r2SCAN gives a Ga atom (bonded to 5 O; to 4 O without the defect; 3.73 Å from the defect) at an O vacancy holding one H (charge -1; as H on metal; the missing O was bonded to 3 Ga; nearest metals Ga at 1.6 Å, Ga at 1.9 Å, Ga at 2.1 Å, Ga at 3.2 Å and Ga at 3.4 Å) in amorphous Ga2O3 (remark: not checked against measurements; a learned potential made the glass; metals trap two of the electrons; without the cell's charged background, about 0.2 eV higher per unit of positive charge; with the core hole its sign may differ) a Ga 1s XPS binding energy shift (initial-state approximation) referenced to the mean of all Ga sites in the defect-free film of -0.07 eV and an initial-state Ga 1s core-level shift (CLS) from the same atom's binding energy in the pristine structure of -0.21 eV.

HSE06-D3(BJ)//r²SCAN+rVV10 predicts that a neutral Be atom on Al's site in clean AlAs(110) surface (surface supercell of 1.36 nm²) (remark: r2SCAN+rVV10 missed its lab check; its electronic state is in doubt; may include the trapping of the dopant's carrier) has a ΔE_seg(L6→L1, the top layer), negative for favourable segregation of -0.62 eV, an energy change on moving the atom from the sixth layer to the second layer of -0.38 eV, a segregation energy, 6th atomic layer → 3rd atomic layer (negative = favourable) of -0.07 eV and an energy of the atom in the fourth layer relative to the sixth layer of -0.03 eV.

DD-RSH-CAM predicts that Ba_Mg in cubic ordered Mg0.125Zn0.875Se (F-43m) (ordered phase of the alloy) (remark: a charge may not be stable) has a highest stable charge state of 2 e.

rev-vdW-DF2 predicts that Pd in place of one Cu atom 1.0 Å below the Al-terminated θ-CuAl2(001) surface has a height of the palladium atom over the uppermost atoms of the pristine surface of -0.85 angstrom, an off-centre displacement of the palladium atom of 0.13 angstrom, a distance between Pd and the closest Al atom of 2.53 angstrom, a distance between Pd and the closest Cu atom of 2.61 angstrom, a Bader net atomic charge Q(Pd) of -2.75 e and a Δr_max (host atoms) of 0.14 angstrom.

r²SCAN+rVV10 with HSE06 band edges predicts that Li_Ga in tetragonal ordered Ga0.5Al0.5Sb (P-4m2) (ordered phase of the alloy) (remark: a further charge may be stable) has a highest stable charge state of 0.00 e and a lowest stable defect charge state of -2 e.

transition-state theory on RPBE//r²SCAN+rVV10 gives the reaction N-SiMe(NMe2)2* + NH3 → N-SiMe(NH2)(NMe2)* + HNMe2 (co-reactant's ligand exchange; following N-H* + SiMe(NMe2)3 → N-SiMe(NMe2)2* + HNMe2; the grafted Si is bonded to one NH of the surface) on β-Si3N4(0001) (NH2: 6.0/nm², NH: 6.0/nm²) (simulation cell of area 1.50 nm²) (remark: r2SCAN+rVV10 missed its lab check on barriers) a log10(r/s⁻¹) per free site from the gas at 1 Torr and 100 °C of -21.3, a log10(r/s⁻¹) per free site from the gas at 1 Torr and 200 °C of -16.5, a log10(r/s⁻¹) per free site from the gas at 1 Torr and 300 °C of -13.4 and a log10(r/s⁻¹) per free site from the gas at 1 Torr and 400 °C of -11.1.

RPBE on PBEsol geometries gives substitutional Pd on the Mo site at the 1/2⟨111⟩ 71° mixed dislocation in cubic molybdenum (Im-3m) (slip vector 1/2⟨111⟩ on (110), line sense along ⟨111⟩, one defect per 8.1 Å of dislocation length) (remark: the same calculation in r2SCAN missed its lab check in other metals) a dislocation binding energy Eb (Eb > 0 means attraction) of 0.85 eV.

HSE06-D3(BJ)//r²SCAN+rVV10 predicts that the reaction O-H* + O-Nb(NtBu)(NEt2)2* → (O)2Nb(NtBu)(NEt2)* + HNEt2 (later ligand exchange; following O-H* + Nb(NtBu)(NEt2)3 → O-Nb(NtBu)(NEt2)2* + HNEt2; the grafted Nb is bonded to one O of the surface) on non-crystalline SiO2 bearing 4.1 surface OH groups per nm² (simulation cell of area 1.45 nm²) (remark: not checked against measurements; may be largely strain; one patch of a glass that a learned potential made) has a ΔE_rxn (to separated products) of 0.23 eV, a surface reaction energy before desorption of the gaseous product of -0.28 eV and an energy required to desorb the gaseous product of 0.51 eV.

LAK on r²SCAN geometries predicts that cubic BN (F-43m) doped with Si on 3.12% of the N sites (2.7×10²¹ cm⁻³) (neutral dopant in a 3m configuration, repeated periodically, cell clamped at the dopant-free r2SCAN lattice, SO coupling ignored) (remark: not checked against measurements; another form is close in energy, and other methods may prefer it) has a ΔE_VBM (doped − undoped, lowest sublevel, maj. spin) of -0.498 eV, a majority-spin spectral weight of the lowest VBM sublevel of 21 %, a doping-induced valence-band-edge shift ΔEv for the second-lowest split component (majority spin) of -0.436 eV, a spectral weight of the next-to-lowest majority-spin level formed by the splitting of the top of the valence band of 48 %, an energy shift on doping of the third-lowest valence-band-edge state, majority spin of 1.407 eV and a spectral weight of the third-lowest VBM-derived level (majority spin) of 11 %.

ωB97M-V//ωB97X-D3(BJ) predicts that the gas-phase formation of Ti(OH)3Br and HBr from Ti(OH)2Br2 and H2O by protonolysis (remark: this method missed its lab check on transition metals' reaction enthalpies) has an enthalpy change of the reaction at 298 K of 15.4 kJ mol⁻¹, a reaction Gibbs free energy (T = 100 °C, p = 1 bar) of 13.8 kJ mol⁻¹, a reaction Gibbs free energy (T = 200 °C, p = 1 bar) of 12.9 kJ mol⁻¹, a reaction Gibbs free energy (T = 300 °C, p = 1 bar) of 11.8 kJ mol⁻¹ and a reaction Gibbs free energy (T = 400 °C, p = 1 bar) of 10.4 kJ mol⁻¹.

rev-vdW-DF2 gives an ordered monolayer of the amine C4H11N (R-NH2 → RNH2*, R = butyl) on bare tetragonal SrTiO3(001), TiO2-ended (molecules packed at 4.95 per nm², 3 to a cell) (remark: this kind of calculation missed its lab check; such tilts were far too large) a mean polar angle of the tail axes w.r.t. the surface normal of 23.3 deg.

HSE06 gives Mo_i in cubic carbon (Fd-3m) (in the lowest-energy configuration along its migration path) (remark: the same calculation in r2SCAN missed its lab check) a relaxation volume in charge state 0 of 22.3 Å^3.

r²SCAN on r²SCAN+rVV10 geometries gives an N atom (bonded to 2 C and Hf; one of 2 alike) of intact adsorbed Hf(NMe2)4 on AlN(0001) surface with three F atoms per four surface Al atoms (1.00 nm⁻² coverage) (remark: the slab has an unscreened polarization field; partly dissociated, with a bond stretched by over 18%; a bond of the surface opens) a net Bader charge of the nitrogen atom in the ground state of -1.29 e, a final-state Bader charge of N, including the core-hole charge of -1.20 e and an adsorbate's uptake of Bader electrons in response to core ionisation (overstates the charge transfer) of 0.14.

HSE06 gives Ni_i in C-type dysprosium oxide a nearest-neighbour distance dNN of Ni (neighbour: O), charge +3 of 1.94 angstrom, a nearest-neighbour distance dNN of Ni (neighbour: O), charge +2 of 2.15 angstrom, a nearest-neighbour distance dNN of Ni (neighbour: O), charge +1 of 1.89 angstrom and a nearest-neighbour distance dNN of Ni (neighbour: O), charge 0 of 1.81 angstrom.

r²SCAN+rVV10 gives the band of the antisymmetric C-H stretch of CH3 bonded to Ru and Si (2 modes per cell) at the reacting site before the step SiMe3* → SiMe2* + Me* (earlier: SiMe3(NMe2) dissociates at its bond to NMe2) on clean Ru(0001) (simulation cell of 1.0 nm²) (remark: not checked against measurements) a per-cell infrared absorption intensity for light polarized normal to the surface of 0.0 km/mol.

G0W0@ωB97X-D3(BJ)//ωB97X-D3(BJ) gives gaseous HfCl3(NHMe) (name: trichloro(methylamido)hafnium) (remark: not checked against measurements) an ionisation energy of occupied level 1, counted from the highest, degenerate levels grouped of 10.0 eV, an ionisation energy of occupied level 2, counted from the highest, degenerate levels grouped of 11.7 eV, an ionisation energy of occupied level 3, counted from the highest, degenerate levels grouped of 12.0 eV, an ionisation energy of occupied level 4, counted from the highest, degenerate levels grouped of 12.3 eV, an ionisation energy of occupied level 5, counted from the highest, degenerate levels grouped of 12.5 eV and an ionisation energy of occupied level 6, counted from the highest, degenerate levels grouped of 13.0 eV.

PBEsol on rescaled r²SCAN geometries predicts that a substrate-free layer, 4.96 nm thick, parallel to the (010) plane of orthorhombic titanium disilicide (Cmcm) (36 atomic planes, both surfaces ending in Si 1.99 Å above the adjacent Ti plane as cut) (remark: this method missed its lab check on elements' work functions) has a workfunction ϕ of 5.18 eV.

harmonic transition-state theory on RPBE//rev-vdW-DF2 predicts that the reaction CH4* → CH3* + H* on Si-terminated IrSi(011) (axes b < a < c) precovered with 8.9 CH3 per nm² (1.57 nm² cell) (remark: the layer rearranges into a lower form than its reference; the layer has a lower arrangement that the search missed; counts from the reactant's rearranged layer; the top may be too high, as its layer is in a higher form than the reactant's) has a log10 k_fwd (s⁻¹) at 200 °C of -18.5, a log10 k_fwd (s⁻¹) at 300 °C of -13.7 and a log10 k_fwd (s⁻¹) at 400 °C of -10.3.

PBEsol on r²SCAN geometries gives Ir_i in hexagonal molybdenum monocarbide (P-6m2) (remark: not checked against measurements; it pushes an atom of C off its site) an Ir defect formation energy (reference: elemental bulk Ir) of 9.57 eV.

DD-RSH-CAM gives W_i in cubic ordered Ga0.75Al0.25P (P-43m) (ordered phase of the alloy) (remark: a lower state may be missing; this method missed its lab check on levels) a zero-phonon line for hole capture in charge state 0 of 1.23 eV, a relaxation energy E_rel (hole capture, initial charge 0) of 0.14 eV, an average phonon energy ⟨ħω⟩ for hole trapping at a defect of charge 0 of 35 meV, a lower limit of the Huang-Rhys parameter for hole capture at q = 0 of 4.1, a classical barrier height Eb for nonradiative h⁺ capture at q = 0 of 2.07 eV and a photoluminescence peak energy for radiative recombination of a valence-band hole with the defect in charge state 0 of 1.09 eV.

LAK on r²SCAN geometries gives an O atom (bonded to 2 In and 1 Ga; 3.38 Å from the defect) at interstitial H (charge -1; as H on metal; nearest metals Ga at 1.6 Å, In at 2.4 Å, In at 3.1 Å, In at 3.3 Å and Ga at 3.6 Å) in amorphous In-Ga oxide (In:Ga = 3:1) (remark: such values missed their lab check; a learned potential made the glass; usually not the lowest form at this charge; includes a lasting rearrangement of the glass) a nuclear quadrupole coupling constant C_Q of ¹⁷O of 5.54 MHz.

PBEsol on r²SCAN geometries gives an extra Ge atom in amorphous TaB2 (relaxed from the largest voids, mean over sites) (remark: not checked against measurements; a learned potential made the glass) a solution energy with respect to elemental bulk Ge of 1.49 eV.

r2SCAN gives Zn2SnO4 (P4122) with Ta on 25% of the Sn sites (3.1×10²¹ cm⁻³) (periodic array of neutral dopants, at the undoped r2SCAN lattice, no spin-orbit coupling) (remark: not checked against measurements) a valence-band shift ΔEv relative to the undoped crystal, aligned at the host cores of -0.127 eV, an unfolded spectral weight of the valence band maximum of 95 %, a Ta share of the VB edge of 0.4 %, a CBM energy of the doped crystal relative to the pristine CBM, after alignment at the host cores of 0.156 eV, a band-unfolding weight of the CBM state of 93 % and a Ta character at the bottom of the conduction band of 1.8 %.

rev-vdW-DF2 gives CCCHCO adsorbed on the Rh(100) surface a minimum adsorbate–surface C–Rh distance of 2.00 angstrom, a max. C-C bond length (adsorbate) of 1.50 angstrom, a d_C–H of the adsorbed species of 1.10 angstrom and a d_C–O of the adsorbed species of 1.23 angstrom.

RPBE predicts that one adsorbed Si atom on an Fe(100) substrate has an adatom–Fe bond length (shortest) at the most stable site of 2.37 angstrom, a height above the topmost atom of the clean surface at the most stable adsorption site of 1.11 angstrom, a Bader partial charge at the energetically preferred site of -0.30 e and an abs(μ_spin) on the adatom (Hirshfeld, lowest site) of 0.16 μ_B.

r2SCAN predicts that an O atom (bonded to 3 In and 1 Zn; 2.83 Å from the defect) at interstitial H (charge -1; as a hydroxyl; nearest metals In at 2.3 Å, Zn at 2.3 Å, Zn at 2.6 Å, In at 2.7 Å and In at 2.8 Å) in amorphous oxide with a metal composition of In:Ga:Zn = 3:1:1 (remark: not checked against measurements; a learned potential made the glass; it may ionize in a larger cell; metals trap two of the electrons, and in HSE06 such forms are almost never as stable as charge +1; without the cell's charged background, about 0.2 eV higher per unit of positive charge; with the core hole its sign may differ) has an O 1s XPS binding energy shift (initial-state approximation) referenced to the mean of all O sites in the defect-free film of -0.23 eV and an initial-state O 1s core-level shift (CLS) from the same atom's binding energy in the pristine structure of -0.21 eV.

ωB97X-D3(BJ) gives the gas-phase formation of SiCl3OC(CH3)(O) and HCl from SiCl4 and CH3C(O)OH by protonolysis an interatomic distance R(Si-O) of the newly created bond in the first product of 1.65 angstrom, a Mayer bond order between the newly bonded Si and O atoms in the first product of 1.18, a net atomic charge of Si in the first product by Hirshfeld partitioning of 0.41 e, a d(H–Cl) of the new bond in the second product of 1.28 angstrom and a BO_Mayer(H–Cl) of the new bond in product 2 of 0.99.

G0W0@ωB97X-D3(BJ)//ωB97X-D3(BJ) predicts that gaseous Si(NHtBu) (name: (tert-butylamido)silicon) (remark: not checked against measurements) has an ionisation energy of occupied level 1, counted from the highest, degenerate levels grouped of 6.6 eV, an ionisation energy of occupied level 2, counted from the highest, degenerate levels grouped of 9.9 eV, an ionisation energy of occupied level 3, counted from the highest, degenerate levels grouped of 9.9 eV, an ionisation energy of occupied level 4, counted from the highest, degenerate levels grouped of 10.6 eV, an ionisation energy of occupied level 5, counted from the highest, degenerate levels grouped of 12.2 eV and an ionisation energy of occupied level 6, counted from the highest, degenerate levels grouped of 12.5 eV.

LAK on r²SCAN geometries gives the 6 Ga atoms in amorphous oxide with a metal composition of In:Ga:Zn = 10:1:1 (defect-free quenched configuration #7) (remark: such values missed their lab check; a learned potential made the glass) a mean absolute ⁷¹Ga quadrupolar coupling constant C_Q over all sites of 14.7 MHz and a mean absolute ⁷¹Ga C_Q of the 4 GaO4 sites of 13.1 MHz.

rev-vdW-DF2 predicts that the reaction Ti(CH3)Cl3* → Ti(CH3)Cl2* + Cl* on Al-terminated Al3Ti(110) precovered with 17.1 H per nm² (1.4 nm² cell) (remark: the search may have missed a lower arrangement of the layer) has a stretched Ti-Cl bond length in the TS geometry (bond breaking) of 3.44 angstrom, a ν‡ (magnitude of the imaginary frequency, fixed slab) of 14 cm-1, a net atomic Bader charges summed over the adsorbate in the transition state of -0.57 e and a ΔE_ZPE‡ for the forward reaction of -0.01 eV.

r2SCAN predicts that Si diffusion along the Σ5(310)[001] STGB in fcc Al (remark: this method missed its lab check) has a segregation energy relative to the most stable site in bulk Al (negative = favourable) of -0.29 eV.

ωB97M-V//r²SCAN+rVV10 predicts that the etch reaction AgCl(s) + HCOOH(g) → Ag(HCOO)(g) + HCl(g) of AgCl (bulk) (Fm-3m) (remark: only r2SCAN+rVV10 has a lab check's verdict) has an overall reaction energy, normalized per atom removed of 2.94 eV.